r2SCAN meta-GGA run on Sc3Pd2Ge4 (C2/m), neutral interstitial H, 27-atom supercell, referenced to the pure elements finished: formation enthalpy = 0.4 eV
DFT (PBEsol) run on HfTa5C6 (P-3m1), neutral Ta vacancy (site 2 of 3), 48-atom supercell, referenced to the pure elements finished: formation enthalpy = 4.7 eV
r2SCAN meta-GGA run on NbMn4In (F-43m), neutral In-on-Nb antisite, 24-atom supercell, referenced to the pure elements finished: formation enthalpy = 0.3 eV
r2SCAN meta-GGA run on Tl2CuNiF6 (P4/mmm), neutral Tl vacancy, 30-atom cell, from the pure elements (remark: not the ground state; doubtful) finished: formation enthalpy = 2.8 eV
SevenNet-0 (machine-learned potential) run on Ti2TaC2N (P-3m1), neutral N-on-C antisite, 24-atom cell, from the pure elements finished: formation enthalpy = -1.4 eV
HSE06 hybrid DFT run on MgGa6Al (P4/mmm), neutral Al vacancy, 32-atom supercell, referenced to the pure elements (remark: doubtful: it includes the strain energy of another functional's geometry) finished: formation enthalpy = -0.1 eV
HSE06 hybrid DFT run on Ba5Ca (P4/mmm), neutral interstitial He, 24-atom simulation cell, Ca-rich chemical potentials (remark: doubtful: it includes the strain energy of another functional's geometry) finished: formation enthalpy = 0.7 eV
HSE06 hybrid DFT run on Mg3Pd (P63cm), neutral Pd vacancy, 24-atom simulation cell, Mg-rich chemical potentials (remark: doubtful: it includes the strain energy of another functional's geometry) finished: formation enthalpy = 0.6 eV
r2SCAN meta-GGA run on MnBiS2Br (C2/m), neutral Mn vacancy (next to 4 Br and 2 S), 30-atom supercell, referenced to the pure elements (remark: not the ground state) finished: formation enthalpy = 3.2 eV
HSE06 hybrid DFT run on BaLa2Se3 (P-3m1), neutral Se vacancy (next to 3 Ba and 3 La), 24-atom supercell, referenced to the pure elements (remark: doubtful: it includes the strain energy of another functional's geometry) finished: formation enthalpy = 4.8 eV
optB86b-vdW run on Ca2PtAl3 (R-3m), neutral interstitial C, 24-atom supercell, referenced to the pure elements (remark: doubtful: it includes the strain energy of another functional's geometry) finished: formation enthalpy = 2.1 eV
DFT (PBEsol) run on MgSnS2 (Pmmm), neutral S vacancy (next to 6 Mg), 24-atom cell, from the pure elements finished: formation enthalpy = 4.2 eV